DFT results

Ni₂H (P3̄m1), (101̄0) face, 10.9 Å film; HSE; calculated band gap Eg 0.00 eV
palmierite-type Sr₃V₂O₈, tellurium dopant on a vanadium site, 1 in 4; GGA-PBEsol; substitution energy E_sub 7.36 eV
HfTiCu (P4/mmm); HSE; calculated band gap Eg 0.00 eV
SrGa5 (P6/mmm), (11-20) surface, 6.8 Å film; HSEsol; calculated band gap Eg 0.00 eV
Ag2CoSn3Se8 (R-3m), neutral Se-on-Ag antisite, 28-atom cell, from the pure elements; SevenNet-l3i5 (machine-learned potential); formation energy 1.16 eV
Hf₆Zr₂CN₇ (Pmmm), neutral hafnium vacancy (site 1 of 4), 32-atom cell, from the pure elements; PET-OMAD-S (machine-learned potential); formation energy 2.89 eV
Ba₂Bi₂O₂Te₃ (C2/m); r²SCAN; a-axis lattice constant 14.70 Å; cell length b 4.406 Å; lattice parameter c 10.09 Å
Ag₂ZnAsSe₂S₂ (C2); BEEF-vdW (remark: doubtful: it includes the strain energy of another functional's geometry); enthalpy of mixing ΔH_mix from the I4̄ end members Ag₂ZnAsS₄ and Ag₂ZnAsSe₄ 4.758 meV atom⁻¹
MnCo₃Ni₃ (P6₃/m); SevenNet-0 (machine-learned potential); average volume per atom 11.0 Å³ per atom
CsRbBrI (P4/mmm), tellurium dopant on an iodine site, 25% Te; HSE; calculated max. energy gap near EF 2.712 eV; calculated E_gap (HOMO-LUMO) 1.155 eV; total spin magnetic moment of the cell 1 Bohr magnetons; max. atomic spin moment ms 0.468 Bohr magnetons
Ba₂LaNbO₆ (C2/m), iridium dopant on a niobium site, 1 in 4; HSE (remark: doubtful: two programs disagree under PBEsol); substitution energy E_sub 7.72 eV
Ti₅Ru (P4/mmm); r²SCAN; average volume per atom 16.4 Å³ per atom
Sn3SiO8 (P3); SevenNet-0 (machine-learned potential); formation energy per atom -1.69 eV per atom
Cs₂CuMnI₂Cl₄ (Fmmm); M06-SX; calculated band gap Eg 1.86 eV
Ti2TaNi2Al5 (P4/mbm), (101) surface, 7.1 Å film; GGA-PBEsol; E_vac − EF 4.09 eV
Ca₂MnI₆ (P3̄1m), sheet, 1 layer; PBEsol+DMFT; largest paramagnetic-state d-shell local moment at long times 4.875 Bohr magnetons; instantaneous d-shell moment (maximum over sites) 4.888 Bohr magnetons
HfNbTi₂O₈ (Cmmm); HSE; calculated band gap Eg 0.00 eV
MoNi₂ (Cmcm), (001) face, 8.3 Å film; r²SCAN; avg. NN distance rNN 2.512 Å; slab thickness between the outermost nuclei 6.208 Å; shortest interatomic distance 2.506 Å
MoCu (P4/mmm), (110) surface, 9.1 Å film; r²SCAN; electronic DOS in a window of about ±0.2 eV centered on the Fermi energy 1.149 states/eV per atom
Cd₅HgS₂Te₄ (P3m1), bismuth dopant on a tellurium site (site 4 of 4), 1 in 12; PBEsol+D3 (remark: doubtful); total spin magnetic moment of the cell 0.456 Bohr magnetons; max. atomic spin moment ms 0.062 Bohr magnetons
Ba₂ZnAl₇ (P4̄m2), potassium dopant on a barium site, 1 in 8; r2SCAN+D3(BJ)+SOC (remark: doubtful); substitution energy E_sub 1.72 eV
WMoCuAl₅ (P4/mmm); r²SCAN; a-axis lattice constant 3.754 Å; lattice parameter c 8.217 Å
Ta₂WSnS₈ (P1); LDA; electronic DOS in a window of about ±0.4 eV centered on the Fermi energy 0.384 states/eV per atom
RuIr₃Co (C2/m); LDA; magnetization M 0.30 μB per atom
PdNi₅ (P6̄2m), (101̄0) face, 3.8 Å film; LDA; calculated band gap Eg 0.00 eV
BaCoSi₂ (Pmmn), (100) face, 9.7 Å film; rev-vdW-DF2 (remark: doubtful: it includes the strain energy of another functional's geometry); surface energy per unit area 1.23 J m-2
RbCrI3 (C2/m), (100) surface, 20.4 Å film; HSE; max. atomic spin moment ms 3.857 Bohr magnetons
Nb5Ru6Pt (Immm); r2SCAN+SOC (remark: doubtful: it includes the strain energy of another functional's geometry); formation energy per atom -0.31 eV per atom
RbAuS₂ (P4/mbm); LDA; bulk modulus B0 36 GPa
HfSnO₄ (Pmmm), lanthanum dopant on a hafnium site (site 2 of 2), 1 in 4; r2SCAN+rVV10 (remark: doubtful: the moment doesn't fit the electron count, so bands are partly filled on this k-mesh); total spin magnetic moment of the cell 0.813 Bohr magnetons; max. atomic spin moment ms 0.142 Bohr magnetons
Ba₃TaSn₂O₉ (P4/mmm), neutral barium self-interstitial, 30-atom cell, from the pure elements; HSE (remark: doubtful: it includes the strain energy of another functional's geometry); formation energy 10.83 eV
Mo₂PtC (P3̄m1), (101̄0) face, 10.0 Å film; LDA; E_vac − EF 4.52 eV